DFT results

When a Ge dangling bond (backed by two Ge and one O) with B in place of the Ge near the interface of Al2O3 on Ge(001) (0.8 Å into the germanium from its upper (001) interface with Al₂O₃ (interface 1)) is calculated with TASK (remark: one site in one model; shallow levels aren't counted; the defect moves or rebonds away from this site), the most stable defect charge state with the Fermi energy at the top of the germanium valence band is 0.00 e and the q at E_F = E_CBM of Ge is -2 e.
When a Ge dangling bond (O_3≡Ge•) near the nitrided GeO₂/Ge(001) interface (z = 5.1 Å into amorphous GeO₂, with z = 0 at interface 1) is calculated with HSE06 (remark: one site in one model; shallow levels aren't counted; the defect moves or rebonds away from this site), the most stable defect charge state with the Fermi energy at the top of the germanium valence band is 1 e and the q at E_F = E_CBM of Ge is -1 e.